Simulation summary

Compound, Symmetry, Case, Functional, Result
Cs₂Te₂S, Pnma, -, HSEsol, calculated direct gap E_g^dir 1.80 eV; calculated density 4.73 g cm⁻³; formation energy with respect to competing phases 20 meV per atom
TlCu₂SbSe₄, P3₁21, -, r2SCAN+rVV10, bulk modulus 41 GPa
Zn4Sn2SeS3Cl8, P2/c, "gap: HSE06, wavelength: 589, thickness: 500", "r2SCAN with spin-orbit coupling, by independent particles and with the shift to HSE06's gap, at 589 nm", "refractive index at 589 nm including spin-orbit coupling (for photon energies below the direct gap) 2.09; optical birefringence at λ = 589 nm (spin-orbit interaction included, provided ħω is below the direct bandgap) 0.021"
Ag₆TlSe, Cmcm, -, r2SCAN+rVV10, rigidity modulus 16 GPa; tensile modulus 43 GPa
Zn9Ga4Te11, Pm, -, "r2SCAN+rVV10 with independent particles and HSE06's gap, at long wavelengths", IPA birefringence Δn(0) in the static limit 0.066; n(0) (IPA) 3.00
VW₃Se₅S₃, R3m, -, r2SCAN+rVV10, calculated band-gap energy 0.0 eV
corundum-type Mg₄Ta₂O₉, P3̄c1, -, r2SCAN, rigidity modulus 86 GPa; tensile modulus 219 GPa
ZnH₂ (zinc hydride), P4₂/mnm, carriers: electrons, "a model fitted to full electron-phonon transport (PBEsol, on bands fitted to HSE06's)", "highest direction-averaged electron power factor (PF), modelled by a fit to full matrix elements 42 μW/(cm K²)"
MgZnGeO4, Imma, -, HSE06, assured electron density-of-states effective mass (HSE06) 0.30 m_e; HSE06 minimum same-k energy spacing from the lowest conduction band to the next near the conduction band minimum (up to 5 eV) 1.78 eV
Be2B2PN5, C2, -, HSE06, calculated direct gap E_g^dir 5.23 eV; calculated density 3.39 g cm⁻³; formation energy with respect to competing phases 103 meV per atom
ordered Ba₀.₅Ca₀.₅LaOF₃, P4mm, -, "r2SCAN, from the elastic constants", longitudinal sound velocity v_l (polycrystalline average) 5.33 km/s; polycrystalline transverse sound velocity 2.80 km/s; elastic Debye temperature 365 K
Y₃ZrO₆, R3̄, -, HSE06, calculated band-gap energy 0.4 eV
CaAlSi₄, R3̄m, -, r2SCAN, average volume per atom 21 A^3/atom
Ba₆PtHf₅O₁₈, R3̄m, -, the Bethe-Salpeter equation (on r2SCAN's bands), BSE binding energy of the lowest singlet exciton 1.903 eV; splitting between the lowest singlet and the first non-dark singlet 1549 meV; exciton singlet–triplet splitting 383.1 meV
Ta₂WSi₆, C222, -, r2SCAN, calculated density 9.39 g cm⁻³; formation energy with respect to competing phases 30 meV per atom; crystal binding energy relative to isolated atoms 6.13 eV atom⁻¹; total density of states (TDOS) at E_F 0.25 per eV per atom
NaAu2Tl, Pmma, -, r2SCAN, rigidity modulus 13 GPa; tensile modulus 36 GPa